{"formula": "AgScO2", "sg": "R-3m", "case": "on the lattice of KScO2", "xc": "LDA", "mean distance to the nearest neighbour [Å]": 2.253, "mean distance from the Ag site to its 6 nearest neighbours [Å]": 2.650}
{"formula": "CoFe", "sg": "Pm-3m", "xc": "WC", "density of states within about 0.2 eV of the Fermi level [states/eV per atom]": 0.749, "spin polarisation near the Fermi level [%]": -63.40, "largest spin moment on one atom [μB]": 2.711, "measured": "ordered moment = 2.9 μB (for Fe, ordered alloy, neutron diffraction and magnetometer)"}
{"formula": "HfAg3", "sg": "Pm-3m", "case": "on the lattice of HfRh3", "xc": "PET-OMat-S (machine-learned potential)", "shear modulus (Hill average) [GPa]": 36.57, "Young's modulus (Hill average) [GPa]": 105.5, "elastic constant C11 [GPa]": 312.7, "elastic constant C12 [GPa]": 296.6, "elastic constant C44 [GPa]": 87.04, "Poisson's ratio (Hill average)": 0.442}
{"formula": "silver antimony sulfide (AgSbS2)", "sg": "R3m", "xc": "vdW-DF", "hole mass (harmonic mean over directions) [m_e]": 0.321}